First-principles data

When an O atom (bonded to 2 In and 1 Ga at 1.82 to 2.29 Å) in amorphous InGaZnO4 with a low mass density of 5.24 g cm⁻³ (pristine, quenched model 3) is calculated with r²SCAN with semicore states (remark: such values missed their lab check; a learned potential made the glass), the electric quadrupole coupling constant C_Q of the O-17 nucleus is 4.34 MHz.